Crystal, Symmetry, Case, Theory, Remark, Result
"Si(110), with one H on each top Si atom", -, "etch step (*Si)SiF3 + HCl(g) → *SiH + SiClF3(g) (HCl breaking the last Si-Si back bond; once the site has reacted with 2 HF), 1.25 nm² cell", r²SCAN+rVV10, this method missed its lab check on barriers; a lower path may exist; may include the relief of strain in an etched pit, reverse barrier from the adsorbed products 4.83 eV
oxidative addition reaction Pt(CH₃)₂(CO)₂ + SiH₂Cl₂ → Pt(SiH₂Cl)(CH₃)₂Cl(CO)₂ in the gas phase, -, -, transition-state theory with Eckart tunneling on PW6B95-D3(BJ)//ωB97X-D3(BJ), "the same calculation in ωB97M-V missed its lab check on rates; part of the path wasn't followed, so the barrier may be higher; may be far slower at low pressure", "log10 rate constant (cm3 molecule-1 s-1, 100 °C, high-P limit) -38.1; log10 rate constant (cm3 molecule-1 s-1, 200 °C, high-P limit) -33.3; log10 rate constant (cm3 molecule-1 s-1, 300 °C, high-P limit) -30.2; log10 rate constant (cm3 molecule-1 s-1, 400 °C, high-P limit) -27.9"
reaction Ir(Me-amd)(CO)2* → Ir(Me-amd)(CO)* + CO* on Ir(111) precovered with 1.9 Me-amd per nm², -, "1.61 nm² cell, Me-amd: N,N'-dimethylacetamidinate", harmonic transition-state theory on RPBE//rev-vdW-DF2, "may be too fast, as any rise to the separated fragments isn't counted", "log₁₀ of the reaction probability per gas-surface collision at 300 °C, without blocking by the layer -14.5"
HfO₂, Pca2₁, "N_O, 3-coordinate O site, mean O–Hf bond length 2.10 Å, spin-only moments 1 μB (charge +2) and 0 μB (charge +1), charge +1 in a higher-lying local minimum", hybrid DFT (HSE06), such values missed their lab check, photoluminescence linewidth at 0 K for recombination of a conduction-band electron with the defect in charge state +2 0.55 eV; emission FWHM at 0 K for hole capture in charge state +1 0.54 eV
Ti impurity at the fcc Rh Σ9 (114)[11̄0] symmetric tilt GB, -, "occupying Rh lattice sites, 3.26 solutes per nm²", r²SCAN + Landauer transport, this method missed its lab check on pure metals' clean boundaries; may not be converged, ΔRA relative to the clean boundary 0.141 fΩ m²; AR 0.550 fΩ m²; average reflection probability R 56.6 %; Landauer conductance per unit area 1.028 ×10¹⁵ S/m²
the reaction Ni(EtCp)2* + H* → Ni(EtCp)* + EtCpH* on Ni(111), -, EtCpH: 1-ethylcyclopentadiene, harmonic transition-state theory on r²SCAN+rVV10//rev-vdW-DF2, "the same calculation in rev-vdW-DF2 missed its lab check on barriers; the path may rise further; only an estimate, as no saddle converged", "log10(kf/s⁻¹) at 200 °C, per site at unit coverages 10.2; log10(kf/s⁻¹) at 300 °C, per site at unit coverages 10.7; log10(kf/s⁻¹) at 400 °C, per site at unit coverages 11.0; 300 °C reverse rate constant per site at unit coverages, log10(k/s⁻¹) 2.4"
"In-Ga-Zn oxide (amorphous, 5:1:6 metal atomic ratio)", -, "O atom (bonded to 2 In and 1 Zn; to 2 In and 2 Zn without the defect; 2.98 Å from the defect) at an O vacancy holding one H (charge +1; as H on metal; the missing O was bonded to 1 In and 2 Zn; nearest metals Zn at 1.9 Å, Zn at 2.0 Å, In at 2.3 Å, Zn at 2.8 Å and Zn at 3.1 Å)", HSE06 on r²SCAN geometries, "such values missed their lab check; a learned potential made the glass; includes a lasting rearrangement of the glass; the sign means little, as η is near 1", ¹⁷O quadrupolar coupling constant C_Q 4.68 MHz
reaction MoCp2Cl2* + B* → MoCp2Cl* + BCl* on Mo(110), -, -, harmonic transition-state theory on r²SCAN+rVV10//rev-vdW-DF2, "the same calculation in rev-vdW-DF2 missed its lab check on barriers; an adsorbate's ring lies on the surface, and has nearly left its metal; the barrier may be far too high, as the path may not begin at the reactant's lowest pose", "300 °C reverse rate constant per site at unit coverages, log10(k/s⁻¹) -24.8"
the reactant complex of the gas-phase ligand exchange WH(O)Cl3 + BH3 → WH2(O)Cl2 + BH2Cl, -, singlet, ωB97M-V//ωB97X-D3(BJ), not checked against measurements, ΔH_298 with respect to the isolated reactants -73.7 kJ/mol
gaseous ZnMe(OCH2CF3), -, "name: methyl(2,2,2-trifluoroethoxo)zinc", G0W0@ωB97X-D3(BJ)//ωB97X-D3(BJ), not checked against measurements, "ionisation energy of occupied level 8, counted from the highest, degenerate levels grouped 15.2 eV; ionisation energy of occupied level 9, counted from the highest, degenerate levels grouped 15.9 eV; ionisation energy of occupied level 10, counted from the highest, degenerate levels grouped 16.2 eV; ionisation energy of occupied level 11, counted from the highest, degenerate levels grouped 17.0 eV; ionisation energy of occupied level 12, counted from the highest, degenerate levels grouped 17.4 eV; ionisation energy of occupied level 13, counted from the highest, degenerate levels grouped 17.4 eV"
4H-SiC, -, "Si_C-Ti_Si pair, ground-state configuration in each charge state", DD-r²SCAN, not checked against measurements, (+/0) CTL above the VBM 0.85 eV; pressure coefficient of the (+1/0) transition level relative to the valence band maximum 5 meV/GPa; pressure coefficient of the depth of the (+1/0) charge transition level below the conduction band edge -2 meV/GPa
a-InGaZnO₄ surface at a coverage of 6.9 OH/nm², -, "band of the Si-O stretch of OH bonded to Ga and Si (one mode per cell) at the reacting site after the step O-SiH2(NHtBu)* + H2O → O-SiH2(OH)* + tBuNH2 (earlier: SiH2(NHtBu)2 binds at O-H and loses NHtBu as tBuNH2), cell covering 1.2 square nanometres", r²SCAN+rVV10, "such values missed their lab check in r2SCAN+rVV10; one small patch, and a learned potential made the glass; the product may have lower forms", harmonic vibrational frequency 822 cm-1; vibrational wavenumber in the harmonic approximation with hydrogen exchanged for deuterium 824 cm-1